formula & symmetry & system & theory & remark & result \\
\hline
NbW2O8 & Amm2 & - & GGA-PBE & - & Nb–neighbour distance averaged over the 6 closest atoms 2.050 Å \\
LaTi3Si4 (lanthanum titanium silicide) & Pm & neutral Si vacancy (site 3 of 4), 32-atom supercell, elemental reference states & GGA-PBEsol & doubtful: it includes the strain energy of another functional's geometry & formation energy 2.99 eV \\
SnC (tin carbide) & Pnnm & - & PBE+D3(BJ) & - & density of states within about 0.4 eV of the Fermi energy 0.105 states/eV per atom \\
CrSeTe & P3m1 & free-standing 2D crystal, 1L nanosheet & rev-vdW-DF2 & doubtful & electron work function 5.19 eV \\